Simulation summary

crystal	symmetry	case	functional	remark	result
C10H12N2	Cc	-	GW (G0W0@r²SCAN)	-	calculated bandgap energy 5.1 eV
VS₃	#2	-	HSE12s	-	calculated bandgap energy 1.5 eV
Pd2Pb	P63/mmc	+2% biaxial strain in the (0001) plane	GGA-PBEsol	-	calculated bandgap energy 0.0 eV
CrMnIrNi	#47	-	PET-OMat-S (machine-learned potential)	not the ground state	arithmetic mean of the Voigt and Reuss shear moduli 119.4 GPa; Young's modulus (Voigt–Reuss–Hill average) 248.7 GPa; ν_VRH 0.041; longitudinal sound speed in the polycrystalline material 4.556 km/s; polycrystalline shear wave velocity 3.152 km/s; elastic Debye temperature θD 441.5 K
Li₂Cu₂CrTe₄	#12	-	PBEsol+DMFT	-	maximum dynamically screened moment of a d shell in the paramagnetic state 3.493 Bohr magnetons; maximum short-time (τ = 0) d-shell moment 3.691 Bohr magnetons
AgCu₇	#225	-	MACE-MPA-0 (machine-learned potential)	-	arithmetic mean of the Voigt and Reuss shear moduli 44.97 GPa; Young's modulus (Voigt–Reuss–Hill average) 120.4 GPa; c11 154.0 GPa; c12 109.6 GPa; c44 71.86 GPa; ν_VRH 0.339
TaW₄Cr₄	#139	-	GGA-PBEsol	-	DOS near EF (about ±0.2 eV) 0.554 states/eV per atom; arithmetic mean of the Voigt and Reuss shear moduli 121.6 GPa; Young's modulus (Voigt–Reuss–Hill average) 319.5 GPa; c11 486.2 GPa; c12 186.6 GPa; c13 184.9 GPa
SnHfSe₄	#112	-	vdW-DF2	-	DOS near EF (about ±0.4 eV) 0.230 states/eV per atom
InGa₂BSb₄	#115	-	HSE12	-	calculated min. direct gap 0.455 eV
Ru₃Pt₅	#65	at the lattice parameters of Ru₃Ni₅	r²SCAN	-	mean nearest-neighbour distance 2.529 Å; average distance from the Pt site to its 12 nearest neighbors 2.550 Å
Co6Mg3Al2Si	Immm	-	HSEsol	-	calculated bandgap energy 0.0 eV
Cd2GeSiAs4	P1	-	r²SCAN	-	D_calc 5.173 g/cc; mean nearest-neighbour distance 2.425 Å; unit-cell parameter a 7.148 Å; length of lattice vector b 7.176 Å; c-axis lattice parameter 8.315 Å; average distance from the Cd site to its 4 nearest neighbors 2.614 Å